Computed values

[transition-state theory with Eckart tunneling on PW6B95-D3(BJ)//ωB97X-D3(BJ)] the gas-phase reaction Si(CH3)2(N(CH3)2)2 + Si(CH3)(OSiH3)3 → Si(CH3)3(N(CH3)2) + Si(OSiH3)3(N(CH3)2), second reactant: a molecular model of a methyl; surface modeled: a low-k organosilicate (remark: not checked against measurements): log10 of the rate constant in cm³ molecule⁻¹ s⁻¹ (100 °C, high-pressure limit) = -50.1, log10 of the rate constant in cm³ molecule⁻¹ s⁻¹ (200 °C, high-pressure limit) = -43.4, log10 of the rate constant in cm³ molecule⁻¹ s⁻¹ (300 °C, high-pressure limit) = -39.0, log10 of the rate constant in cm³ molecule⁻¹ s⁻¹ (400 °C, high-pressure limit) = -35.9
[HSE06] beta-silicon nitride, substitutional arsenic impurity at the nitrogen site (As(N)), on N bonded to 3 Si at 1.73 Å on average, magnetization 0 μB per cell at charge +2 and 1 μB per cell at charge +1 (remark: one charge is never the lowest (negative U); such values missed their lab check): emission width at 0 K (electron capture at charge +2) = 0.63 eV
[harmonic transition-state theory on RPBE//rev-vdW-DF2] decomposition of surface-bound CH2NH2 to surface-bound CH2 and NH2 on silicon-terminated C54-TiSi2(111): log10 of the forward rate constant in s⁻¹ (200 °C) = 0.8, log10 of the forward rate constant in s⁻¹ (300 °C) = 3.0, log10 of the forward rate constant in s⁻¹ (400 °C) = 4.6, log10 of the backward rate constant in s⁻¹ (300 °C, per site at unit coverages) = -1.0
[transition-state theory on optB88-vdW//r²SCAN+rVV10] amorphous SiO2 with 4.1 OH per nm², RuO4 adsorbed on a full inhibitor layer of butylphosphonic acid (bound by BuPO3H2 + OH* → PC4H10O3* + H2O; 3.4 per nm²), 1.45 nm² cell (remark: not checked against measurements; one patch of a glass that a learned potential made; the slab has a lower form; with estimated vibrations): Arrhenius activation energy of molecular desorption (250 °C) = 0.52 eV, log10 of the rate constant of molecular desorption in s⁻¹ (150 °C) = 9.2, log10 of the rate constant of molecular desorption in s⁻¹ (250 °C) = 10.4, log10 of the rate constant of molecular desorption in s⁻¹ (350 °C) = 11.2
[PBEsol] Σ3 (110) twist grain boundary in bcc Nb (remark: not checked against measurements): work of separation = 4.36 J/m²
[r²SCAN] monoclinic HfO2 (space group P21/c), interstitial H next to interstitial N, net spin 1 μB at charge +1 and 0 μB at charge 0, in a metastable form at charge +1 (remark: one charge is never the lowest (negative U); the host also self-traps holes; such energies were too low in their lab check): vertical photoionization energy (hole release from charge +1) = 2.27 eV
[HISS + one-dimensional multiphonon theory with HSE06 coupling] wurtzite gallium nitride, molybdenum interstitial (Mo(i)), net spin moment: 0 μB for charge +4, 1 μB for charge +3, metastable defect configuration for charge +3 (remark: a lower electronic state was found; an unsure charge correction; from an extrapolated curve; other routes probably dominate; such values missed their lab check badly, and real capture can be far faster): direct multiphonon capture cross-section at 300 K (electron capture at charge +4) = 1.4e-21 cm²
[HSE06 on r²SCAN geometries] amorphous In-Ga-Zn oxide (In:Ga:Zn = 1:2:1), Ga atom (bonded to 5 O; 2.50 Å from the defect) at interstitial H (charge +1; as a hydroxyl; nearest metals Ga at 2.5 Å, In at 2.7 Å, Zn at 2.7 Å, In at 2.9 Å and Ga at 2.9 Å) (remark: such values missed their lab check; a learned potential made the glass): quadrupole coupling C_Q of ⁷¹Ga = -22.1 MHz